DFT results

Compound  Space group  Functional  Remark  Result
Te4O9  R-3  r2SCAN and r2SCAN+rVV10  -  electronic permittivity 4.65; ionic permittivity 12.0; refractive index 2.16; birefringence 0.346; reflectance below the gap 0.134; electronic polarisability 23.8 Å³ per formula unit
YNbPt2Sn2  Pmn21  hybrid DFT (HSE06)  -  electronic permittivity 16.8; refractive index 4.10; birefringence 0.027; reflectance below the gap 0.369; electronic polarisability 26.4 Å³ per formula unit
ZnGa4As4S  R3m  DFT (r2SCAN)  -  electronic permittivity 10.1; ionic permittivity 2.54; refractive index 3.17; birefringence 0.095; reflectance below the gap 0.271; electronic polarisability 39.8 Å³ per formula unit
CoSbS  P213  hybrid DFT (HSE06)  -  electronic permittivity 16.1; refractive index 4.02; birefringence 0.000; reflectance below the gap 0.361; electronic polarisability 9.88 Å³ per formula unit
RbC2N7O6  P-1  hybrid DFT (HSE06)  -  electronic permittivity 2.37; refractive index 1.54; birefringence 0.093; reflectance below the gap 0.045; electronic polarisability 16.3 Å³ per formula unit
Mg2TeSe  Cm  r2SCAN and r2SCAN+rVV10  -  electronic permittivity 4.67; ionic permittivity 2.38; refractive index 2.16; birefringence 0.003; reflectance below the gap 0.135; electronic polarisability 15.5 Å³ per formula unit
MgCdTe2  Pmc21  hybrid DFT (HSE06)  -  electronic permittivity 5.84; refractive index 2.42; birefringence 0.024; reflectance below the gap 0.172; electronic polarisability 20.0 Å³ per formula unit
Lu2TiO5  Cmcm  DFT (r2SCAN)  has imaginary modes  electronic permittivity 4.18; refractive index 2.04; birefringence 0.067; reflectance below the gap 0.118; electronic polarisability 13.6 Å³ per formula unit; highest polar longitudinal frequency 813 cm-1